Simulation summary

Task: estimate the ωB97X-D3(BJ) result for the gas-phase ligand exchange NbH2Cl3 + AlH3 → NbH3Cl2 + AlH2Cl.
Answer: interatomic distance R(Nb-H) of the newly created bond in the first product 1.70 Å, BO_Mayer(Nb–H) of the new bond in product 1 0.94, Hirshfeld charge of Nb in the first product 0.62 e, length of the new aluminum–chlorine bond in the second reaction product 2.10 Å, Al-Cl Mayer BO (bond formed, product 2) 1.18 and partial atomic charge of aluminum in the second product (Hirshfeld method) 0.52 e